Calculated properties

Q: What does ωB97X-D3(BJ) give for gaseous SnMe3(OiPr)⁻ (doublet, anion of: isopropoxotrimethyltin) (remark: the ion is at best metastable)?
A: The largest C–Sn–O bond angle is 168 deg.